crystal & space group & case & method & remark & result \\
\hline
S2Se5TeTi3W & P3m1 & - & rVV10 & - & density of states N(E) averaged over approximately EF ± 0.4 eV 0.399 states/eV per atom; alloy formation enthalpy from the P3m1 parent compounds WTi3Se5Te3 and WTi3Se5S3 -7.503 meV per atom \\
ZrMoTe8 & P422 & - & DFT-PBE & - & lowest optical phonon frequency at Γ (imaginary shown as negative) 57.69 cm-1 \\
AsAuBiCl & R3m & 2D sheet, 1-layer & vdW-DF-C09 & doubtful & vacuum work function 5.18 eV \\
Ru2S2SeSn & Pc & - & DFT-PBEsol & without LO-TO splitting & highest optical phonon frequency at Γ 454 cm-1 \\
ordoñezite (O6Sb2Zn) & - & (100) face, 4.7 Å thick layer & DFT-PBEsol & - & EA 6.15 eV \\
Bi2VSbO8 & P-1 & - & DFT-PBE & doubtful & harmonic average of the effective mass of holes over crystal directions 2.386 m_e \\
Al2AsGaN2(100) slab & I-4m2 & 6.8 Å thick layer & DFT (LDA) & - & density of states N(E) averaged over approximately EF ± 0.2 eV 0.127 states/eV per atom \\
FeNiB2 & Pmn21 & - & DFT-PBE & doubtful & density of states N(E) averaged over approximately EF ± 0.2 eV 0.366 states/eV per atom \\
C2Si(10-11) slab & P-3m1 & 11.9 Å thick layer & DFT-PBE & - & vacuum work function 4.39 eV \\
beta-N4Si3 & P63/m & carbon dopant on a nitrogen site (CN) (site 1 of 2), 1 out of 16 & DFT-PBEsol & - & lattice parameter along the a axis 7.690 Å; unit cell dimension c 2.905 Å; average distance from the impurity site to the 3 nearest atoms 1.815 Å; change in average atomic volume 1.447 % \\
HfN2Ti(110) slab & P4/mmm & 4.3 Å thick layer & DFT (LDA) & - & density of states N(E) averaged over approximately EF ± 0.2 eV 0.518 states/eV per atom \\
AsGePSn & Cm & neutral germanium interstitial (Ge_{i}), 36-atom cell, chemical potentials of the pure elements & DFT-PBE & doubtful: it includes the strain energy of another functional's geometry & defect formation enthalpy ΔHf 1.98 eV \\
C2GeSi2Sn & P3m1 & neutral germanium vacancy (VGe), 24-atom cell, chemical potentials of the pure elements & DFT-PBEsol & - & defect formation enthalpy ΔHf 0.73 eV \\
NiP4Si3 & Fmm2 & neutral phosphorus-on-nickel antisite defect (PNi), +0.75% biaxial strain in the (110) plane, 32-atom supercell & DFT-PBEsol & - & calculated E_LUMO − E_HOMO 0.000 eV \\
CoGe2RuV2(100) slab & Pmn21 & 5.7 Å thick layer & DFT (LDA) & doubtful: it includes the strain energy of another functional's geometry & surface energy γ 2.29 J m-2 \\
WC-type NTa & - & oxygen dopant on a nitrogen site (ON), doped with 25% oxygen & WC & - & density of states N(E) averaged over approximately EF ± 0.4 eV 0.332 states/eV per atom \\